Simulation summary

Within DFT (r2SCAN), monoclinic Ba2Au2Zn3 (space group C2/m) is found to have a g(E_F) of 0.63 per eV per atom.

cubic Ra2MnWO6 (space group Fm-3m) was studied in r2SCAN+U shifted to the HSE06 gap, where its photon energy at which the direct absorption coefficient reaches 10 μm⁻¹ equals 4.90 eV, its direct optical absorption coefficient α at λ = 589 nm equals 0.00 per μm and its ideal solar cell efficiency for a 0.5 μm thick absorber with direct absorption only equals 0.4 %.

tetragonal Sc2NiZnC (space group P4/mmm) was studied in DFT (r2SCAN), where its average Bader charge of Sc equals 1.59 e, its average Bader charge of Ni equals -0.26 e, its average Bader charge of Zn equals -1.20 e and its average Bader charge of C equals -1.72 e.

Within DFT (r2SCAN), tetragonal ordered Zr0.2Ti0.8Ru (space group P4/mmm) is found to have a g(E_F) of 0.25 per eV per atom.